{"compound": "AcI2Br", "space_group": "Cmcm, orthorhombic", "method": "r²SCAN+rVV10", "calculated Eg^dir [eV]": 3.28, "calculated band gap in the presence of spin-orbit coupling [eV]": 2.91}
{"compound": "Ac2PtO4", "space_group": "Cmce, orthorhombic", "method": "HSE06", "calculated Eg^dir [eV]": 1.63, "calculated band gap in the presence of spin-orbit coupling [eV]": 1.48, "calculated lowest direct bandgap including spin-orbit interaction [eV]": 1.48}
{"compound": "Sr2CoMoO6", "space_group": "P-1, triclinic", "method": "HSE06", "calculated Eg^dir [eV]": 2.59}
{"compound": "In3CrF6", "space_group": "P4/mnc, tetragonal", "method": "HSE06", "calculated Eg^dir [eV]": 3.25}